CsBaCl3 (P4/mbm) | PET-OMat-S+D3(BJ) (machine-learned potential) | elastic stiffness constant C44 5.69 GPa | ω_max(Γ) of the simulation cell 219.9 cm^-1 | νH 0.327
AgMn2GaSe4 (I-42m) | PET-OMat-S+D3(BJ) (machine-learned potential) (remark: not the ground state) | elastic stiffness constant C44 19.87 GPa | νH 0.386 | longitudinal wave velocity of the polycrystalline aggregate 3.824 km/s | transverse sound velocity vt of the polycrystalline aggregate 1.648 km/s | elastic Debye temperature θD 191.0 K
MgCuGa (I4mm, tetragonal) | MACE-MPA-0 (machine-learned potential) (remark: doubtful: it relaxed to a cell whose proportions differ from the given one's by over 8%) | elastic stiffness constant C44 30.70 GPa | νH 0.377 | longitudinal wave velocity of the polycrystalline aggregate 3.826 km/s | transverse sound velocity vt of the polycrystalline aggregate 1.699 km/s | elastic Debye temperature θD 226.1 K
MgPt2Ga (P4/mmm, tetragonal) | PET-OMat-S (machine-learned potential) | elastic stiffness constant C44 58.49 GPa | νH 0.324 | longitudinal wave velocity of the polycrystalline aggregate 4.157 km/s | transverse sound velocity vt of the polycrystalline aggregate 2.123 km/s | elastic Debye temperature θD 284.8 K
BaAuZn2Sn (I4mm, tetragonal) | PET-MAD-S 1.6 (machine-learned potential) | elastic stiffness constant C44 22.00 GPa | νH 0.337 | longitudinal wave velocity of the polycrystalline aggregate 3.248 km/s | transverse sound velocity vt of the polycrystalline aggregate 1.610 km/s | elastic Debye temperature θD 185.7 K
LaCo2PbSi (I4mm, tetragonal) | PET-OMat-S (machine-learned potential) | elastic stiffness constant C44 59.05 GPa | νH 0.298 | longitudinal wave velocity of the polycrystalline aggregate 3.881 km/s | transverse sound velocity vt of the polycrystalline aggregate 2.082 km/s | elastic Debye temperature θD 258.5 K
Rh5CuAl4 (P4/mmm, tetragonal) | PET-OMat-S (machine-learned potential) | elastic stiffness constant C44 106.6 GPa | νH 0.282 | longitudinal wave velocity of the polycrystalline aggregate 6.100 km/s | transverse sound velocity vt of the polycrystalline aggregate 3.362 km/s | elastic Debye temperature θD 469.3 K
BaSr2Sb2 (P-3m1, trigonal) | PET-OMAD-S (machine-learned potential) | elastic stiffness constant C44 19.67 GPa | νH 0.291 | longitudinal wave velocity of the polycrystalline aggregate 3.100 km/s | transverse sound velocity vt of the polycrystalline aggregate 1.684 km/s | elastic Debye temperature θD 164.8 K